Crystal  Symmetry  System  Method  VBM depth below vacuum [eV]
C$_{2}$H$_{3}$ClCuN  Pnma, #62  (001) slab, terminated by 2 H over C, from the bulk band edges  r²SCAN+rVV10  4.5